wurtzite Al$_{0.67}$Sc$_{0.33}$N with 8.33% La on the cation sublattice ((0001)-oriented film at +3% biaxial strain, single Al$_{28}$Sc$_{16}$La$_4$N$_{48}$ special quasirandom structure, monodomain) was studied in r²SCAN+rVV10, where its clamped-ion contribution to the piezoelectric constant e33 equals -0.35 C m⁻², its internal-strain part of the piezoelectric stress constant e33 equals 3.63 C m⁻² and its clamped-ion elastic stiffness C33 equals 322 GPa.
Within r²SCAN+rVV10, Pca2₁ Hf$_{0.5}$Zr$_{0.5}$O$_2$ ((011) layer strained biaxially by +1%, random alloy modelled by a single Hf$_{16}$Zr$_{16}$O$_{64}$ SQS, no domain walls, long axis as 1 and polarization direction as 3, fluorite taken as the nonpolar reference) is found to have a clamped-ion contribution to the piezoelectric constant e33 of 0.63 C m⁻², an internal-strain part of the piezoelectric stress constant e33 of -2.21 C m⁻² and a clamped-ion elastic stiffness C33 of 427 GPa.
Within r²SCAN+rVV10, wurtzite AlN with Ge on 6.25% of the cation sites and compensating vacancies on 2.08% of the cation sites (stress-free, one quasi-random Al44Ge3N48 cell, single domain) is found to have a clamped-ion contribution to the piezoelectric constant e33 of -0.44 C m⁻², an internal-strain part of the piezoelectric stress constant e33 of 2.00 C m⁻² and a clamped-ion elastic stiffness C33 of 470 GPa.
Within r²SCAN+rVV10, o-HfO$_2$:Ce (Pca2₁, 6.25% of cations) with the dopants filling successive neighbouring cation planes stacked along [010] (mechanically free, Hf$_{30}$Ce$_2$O$_{64}$ cell, monodomain, long axis as 1, polarization as 3, sign of P taken from the fluorite reference) is found to have a clamped-ion contribution to the piezoelectric constant e33 of 0.63 C m⁻², an internal-strain part of the piezoelectric stress constant e33 of -2.20 C m⁻² and a clamped-ion elastic stiffness C33 of 444 GPa.
Within r²SCAN+rVV10, polar orthorhombic Hf$_{0.5}$Zr$_{0.5}$O$_2$ (space group 29) with cation-site Sb at 6.25% and compensating O vacancies on 1.56% of the O sublattice (σ = 0, Hf$_{15}$Zr$_{15}$Sb$_2$O$_{63}$ SQS (one configuration), monodomain, direction 1 = longest axis, direction 3 = +P defined from the fluorite structure) is found to have a clamped-ion contribution to the piezoelectric constant e33 of 0.65 C m⁻², an internal-strain part of the piezoelectric stress constant e33 of -1.95 C m⁻² and a clamped-ion elastic stiffness C33 of 420 GPa.
Within r²SCAN+rVV10, wurtzite ZnO with uncompensated vacancies on 2.08% of the O sites (stress-free, Zn48O47 cell, single domain) is found to have a clamped-ion contribution to the piezoelectric constant e33 of -0.69 C m⁻², an internal-strain part of the piezoelectric stress constant e33 of 1.96 C m⁻² and a clamped-ion elastic stiffness C33 of 312 GPa.
Within r²SCAN+rVV10, polar orthorhombic Hf$_{0.5}$Zr$_{0.5}$O$_2$ (space group 29) with cation-site Sc at 6.25% and compensating O vacancies on 1.56% of the O sublattice ((111) layer strained biaxially by -2%, random alloy modelled by a single Hf$_{15}$Zr$_{15}$Sc$_2$O$_{63}$ SQS, no domain walls, long axis as 1 and polarization direction as 3, fluorite taken as the nonpolar reference) is found to have a clamped-ion contribution to the piezoelectric constant e33 of 0.62 C m⁻², an internal-strain part of the piezoelectric stress constant e33 of -2.28 C m⁻² and a clamped-ion elastic stiffness C33 of 457 GPa.
wurtzite Al$_{0.67}$Sc$_{0.33}$N with 16.7% Y on the cation sublattice ((0001)-oriented film at -3% biaxial strain, single Al$_{24}$Sc$_{16}$Y$_8$N$_{48}$ special quasirandom structure, monodomain) was studied in r²SCAN+rVV10, where its clamped-ion contribution to the piezoelectric constant e33 equals -0.67 C m⁻², its internal-strain part of the piezoelectric stress constant e33 equals 2.69 C m⁻² and its clamped-ion elastic stiffness C33 equals 351 GPa.
wurtzite AlN doped with In (25% of all cation sites), with the dopants filling adjacent c-planes in sequence (σ = 0, Al$_{36}$In$_{12}$N$_{48}$ supercell, monodomain) was studied in r²SCAN+rVV10, where its clamped-ion contribution to the piezoelectric constant e33 equals -0.57 C m⁻², its internal-strain part of the piezoelectric stress constant e33 equals 1.74 C m⁻² and its clamped-ion elastic stiffness C33 equals 450 GPa.
Within r²SCAN+rVV10, polar orthorhombic Hf$_{0.5}$Zr$_{0.5}$O$_2$ (space group 29) with cation-site Ca at 6.25% and compensating O vacancies on 3.12% of the O sublattice ((111) layer strained biaxially by -2%, random alloy modelled by a single Hf$_{15}$Zr$_{15}$Ca$_2$O$_{62}$ SQS, no domain walls, long axis as 1 and polarization direction as 3, fluorite taken as the nonpolar reference) is found to have a clamped-ion contribution to the piezoelectric constant e33 of 0.56 C m⁻², an internal-strain part of the piezoelectric stress constant e33 of -2.37 C m⁻² and a clamped-ion elastic stiffness C33 of 443 GPa.
Within r²SCAN+rVV10, wurtzite AlN alloyed with B and Gd at 8.33% and 8.33% of the cation sites, respectively (single-domain, fully relaxed Al$_{40}$B$_4$Gd$_4$N$_{48}$ supercell, one special quasi-random structure) is found to have a clamped-ion contribution to the piezoelectric constant e33 of -0.48 C m⁻², an internal-strain part of the piezoelectric stress constant e33 of 2.18 C m⁻² and a clamped-ion elastic stiffness C33 of 453 GPa.
wurtzite AlN alloyed with Ga and Lu at 8.33% and 8.33% of the cation sites, respectively (single-domain, fully relaxed Al$_{40}$Ga$_4$Lu$_4$N$_{48}$ supercell, one special quasi-random structure) was studied in r²SCAN+rVV10, where its clamped-ion contribution to the piezoelectric constant e33 equals -0.50 C m⁻², its internal-strain part of the piezoelectric stress constant e33 equals 2.05 C m⁻² and its clamped-ion elastic stiffness C33 equals 443 GPa.
polar orthorhombic ZrO$_2$ (space group 29) with cation-site Sr at 3.12% and compensating O vacancies on 1.56% of the O sublattice ((111) layer strained biaxially by +1%, random alloy modelled by a single Zr$_{31}$SrO$_{63}$ SQS, no domain walls, long axis as 1 and polarization direction as 3, fluorite taken as the nonpolar reference) was studied in r²SCAN+rVV10, where its clamped-ion contribution to the piezoelectric constant e33 equals 0.61 C m⁻², its internal-strain part of the piezoelectric stress constant e33 equals -2.07 C m⁻² and its clamped-ion elastic stiffness C33 equals 404 GPa.
Within r²SCAN+rVV10, wurtzite AlN with 33.3% In on the cation sublattice ((0001)-oriented film at -2% biaxial strain, single Al$_{32}$In$_{16}$N$_{48}$ special quasirandom structure, monodomain) is found to have a clamped-ion contribution to the piezoelectric constant e33 of -0.68 C m⁻², an internal-strain part of the piezoelectric stress constant e33 of 1.68 C m⁻² and a clamped-ion elastic stiffness C33 of 459 GPa.
polar orthorhombic (Pca21) ZrO2 with K on 6.25% of the cation sites and compensating vacancies on 4.69% of the O sites (stress-free, one quasi-random Zr30K2O61 cell, single domain, axis 1 the long one and 3 along the polarization as counted from fluorite) was studied in r²SCAN+rVV10 (remark: a more distorted form of the stress-free polar phase is lower), where its clamped-ion contribution to the piezoelectric constant e33 equals 0.52 C m⁻², its internal-strain part of the piezoelectric stress constant e33 equals -1.80 C m⁻² and its clamped-ion elastic stiffness C33 equals 383 GPa.
wurtzite AlN with Zn on 8.33% of the cation sites and O on 8.33% of the anion sites (stress-free, one quasi-random Al44Zn4N44O4 cell, single domain) was studied in r²SCAN+rVV10, where its clamped-ion contribution to the piezoelectric constant e33 equals -0.46 C m⁻², its internal-strain part of the piezoelectric stress constant e33 equals 1.91 C m⁻² and its clamped-ion elastic stiffness C33 equals 462 GPa.
polar orthorhombic ZrO$_2$ (space group 29) with cation-site Ga at 6.25% and compensating O vacancies on 1.56% of the O sublattice ((111) layer strained biaxially by +2%, random alloy modelled by a single Zr$_{30}$Ga$_2$O$_{63}$ SQS, no domain walls, long axis as 1 and polarization direction as 3, fluorite taken as the nonpolar reference) was studied in r²SCAN+rVV10, where its clamped-ion contribution to the piezoelectric constant e33 equals 0.55 C m⁻², its internal-strain part of the piezoelectric stress constant e33 equals -1.92 C m⁻² and its clamped-ion elastic stiffness C33 equals 418 GPa.
Within r²SCAN+rVV10, polar orthorhombic HfO$_2$ (space group 29) with cation-site Eu at 12.5% and compensating O vacancies on 3.12% of the O sublattice (σ = 0, Hf$_{28}$Eu$_4$O$_{62}$ SQS (one configuration), monodomain, direction 1 = longest axis, direction 3 = +P defined from the fluorite structure) is found to have a clamped-ion contribution to the piezoelectric constant e33 of 0.50 C m⁻², an internal-strain part of the piezoelectric stress constant e33 of -1.36 C m⁻² and a clamped-ion elastic stiffness C33 of 428 GPa.
Within r²SCAN+rVV10, polar orthorhombic (Pca21) HfO2 with Lu on 12.5% of the cation sites and compensating vacancies on 3.12% of the O sites (stress-free, one quasi-random Hf28Lu4O62 cell, single domain, axis 1 the long one and 3 along the polarization as counted from fluorite) is found to have a clamped-ion contribution to the piezoelectric constant e33 of 0.50 C m⁻², an internal-strain part of the piezoelectric stress constant e33 of -1.14 C m⁻² and a clamped-ion elastic stiffness C33 of 439 GPa.
Within r²SCAN+rVV10, wurtzite Al0.67Sc0.33N with Si on 8.33% of the cation sites and C on 8.33% of the anion sites (stress-free, one quasi-random Al28Sc16Si4C4N44 cell, single domain) is found to have a clamped-ion contribution to the piezoelectric constant e33 of -0.49 C m⁻², an internal-strain part of the piezoelectric stress constant e33 of 3.27 C m⁻² and a clamped-ion elastic stiffness C33 of 374 GPa.
wurtzite AlN with Ga on 16.7% of the cation sites and Y on 16.7% of the cation sites (stress-free, one quasi-random Al32Ga8Y8N48 cell, single domain) was studied in r²SCAN+rVV10, where its clamped-ion contribution to the piezoelectric constant e33 equals -0.57 C m⁻², its internal-strain part of the piezoelectric stress constant e33 equals 2.23 C m⁻² and its clamped-ion elastic stiffness C33 equals 405 GPa.
wurtzite Al$_{0.75}$Sc$_{0.25}$N alloyed with Mg and Ti at 8.33% and 8.33% of the cation sites, respectively (single-domain, fully relaxed Al$_{28}$Sc$_{12}$Ti$_4$Mg$_4$N$_{48}$ supercell, one special quasi-random structure) was studied in r²SCAN+rVV10, where its clamped-ion contribution to the piezoelectric constant e33 equals -0.53 C m⁻², its internal-strain part of the piezoelectric stress constant e33 equals 3.10 C m⁻² and its clamped-ion elastic stiffness C33 equals 356 GPa.
wurtzite Al$_{0.67}$Sc$_{0.33}$N with 18.8% Zn on the cation sublattice compensated by V_N on 6.25% of N sites (single-domain, fully relaxed Al$_{23}$Sc$_{16}$Zn$_9$N$_{45}$ supercell, one special quasi-random structure) was studied in r²SCAN+rVV10, where its clamped-ion contribution to the piezoelectric constant e33 equals -0.38 C m⁻², its internal-strain part of the piezoelectric stress constant e33 equals 2.77 C m⁻² and its clamped-ion elastic stiffness C33 equals 315 GPa.
Within r²SCAN+rVV10, wurtzite AlN with 16.7% Gd on the cation sublattice ((0001)-oriented film at +3% biaxial strain, single Al$_{40}$Gd$_8$N$_{48}$ special quasirandom structure, monodomain) is found to have a clamped-ion contribution to the piezoelectric constant e33 of -0.37 C m⁻², an internal-strain part of the piezoelectric stress constant e33 of 2.52 C m⁻² and a clamped-ion elastic stiffness C33 of 374 GPa.
polar Pca2₁ ZrO$_2$ with cation-site La and anion-site F fractions of 6.25% and 3.12% respectively (σ = 0, Zr$_{30}$La$_2$O$_{62}$F$_2$ SQS (one configuration), monodomain, direction 1 = longest axis, direction 3 = +P defined from the fluorite structure) was studied in r²SCAN+rVV10, where its clamped-ion contribution to the piezoelectric constant e33 equals 0.61 C m⁻², its internal-strain part of the piezoelectric stress constant e33 equals -2.31 C m⁻² and its clamped-ion elastic stiffness C33 equals 412 GPa.
polar orthorhombic Hf$_{0.5}$Zr$_{0.5}$O$_2$ (space group 29) with cation-site Ga at 6.25% and compensating O vacancies on 1.56% of the O sublattice ((001) layer strained biaxially by +1%, random alloy modelled by a single Hf$_{15}$Zr$_{15}$Ga$_2$O$_{63}$ SQS, no domain walls, long axis as 1 and polarization direction as 3, fluorite taken as the nonpolar reference) was studied in r²SCAN+rVV10, where its clamped-ion contribution to the piezoelectric constant e33 equals 0.55 C m⁻², its internal-strain part of the piezoelectric stress constant e33 equals -2.09 C m⁻² and its clamped-ion elastic stiffness C33 equals 431 GPa.
wurtzite AlN with 8.33% Lu on the cation sublattice ((0001)-oriented film at +1% biaxial strain, single Al$_{44}$Lu$_4$N$_{48}$ special quasirandom structure, monodomain) was studied in r²SCAN+rVV10, where its clamped-ion contribution to the piezoelectric constant e33 equals -0.40 C m⁻², its internal-strain part of the piezoelectric stress constant e33 equals 2.32 C m⁻² and its clamped-ion elastic stiffness C33 equals 425 GPa.
wurtzite GaN alloyed with Mg and Ta at 16.7% and 8.33% of the cation sites, respectively (single-domain, fully relaxed Ga$_{36}$Mg$_8$Ta$_4$N$_{48}$ supercell, one special quasi-random structure) was studied in r²SCAN+rVV10, where its clamped-ion contribution to the piezoelectric constant e33 equals -0.81 C m⁻², its internal-strain part of the piezoelectric stress constant e33 equals 1.87 C m⁻² and its clamped-ion elastic stiffness C33 equals 420 GPa.
Pca2₁ ZrO$_2$ ((111) film, +3% biaxial strain, single domain, axis 1 = long axis, axis 3 ∥ P (fluorite reference)) was studied in r²SCAN+rVV10, where its clamped-ion contribution to the piezoelectric constant e33 equals 0.62 C m⁻², its internal-strain part of the piezoelectric stress constant e33 equals -2.66 C m⁻² and its clamped-ion elastic stiffness C33 equals 409 GPa.
wurtzite GaN with 4.17% La on the cation sublattice (single-domain, fully relaxed Ga$_{46}$La$_2$N$_{48}$ supercell, one special quasi-random structure) was studied in r²SCAN+rVV10, where its clamped-ion contribution to the piezoelectric constant e33 equals -0.90 C m⁻², its internal-strain part of the piezoelectric stress constant e33 equals 1.75 C m⁻² and its clamped-ion elastic stiffness C33 equals 438 GPa.
Within r²SCAN+rVV10, polar orthorhombic Hf$_{0.5}$Zr$_{0.5}$O$_2$ (space group 29) with cation-site La at 12.5% and compensating O vacancies on 3.12% of the O sublattice ((111) layer strained biaxially by 0%, random alloy modelled by a single Hf$_{14}$Zr$_{14}$La$_4$O$_{62}$ SQS, no domain walls, long axis as 1 and polarization direction as 3, fluorite taken as the nonpolar reference) (remark: functionals disagree widely) is found to have a clamped-ion contribution to the piezoelectric constant e33 of 0.46 C m⁻² and an internal-strain part of the piezoelectric stress constant e33 of -0.28 C m⁻².
wurtzite AlN with Li on 8.33% of the cation sites and Ti on 16.7% of the cation sites (stress-free, one quasi-random Al36Ti8Li4N48 cell, single domain) was studied in r²SCAN+rVV10, where its clamped-ion contribution to the piezoelectric constant e33 equals -0.56 C m⁻², its internal-strain part of the piezoelectric stress constant e33 equals 2.54 C m⁻² and its clamped-ion elastic stiffness C33 equals 418 GPa.